DFT results

We ran DFT (PBEsol) on SnGe4SiN8 [R3m] and found that its lowest optical phonon at the zone centre (negative if imaginary) is 117.8 cm⁻¹, its mean electronic relative permittivity is 6.867, its mean lattice thermal conductivity at 300 K is 26.13 W/(m K), its lattice thermal conductivity across the c axis at 300 K is 25.33 W/(m K), its lattice thermal conductivity along the c axis at 300 K is 27.73 W/(m K) and its mean lattice thermal conductivity at 300 K with a single isotope of each element is 27.27 W/(m K).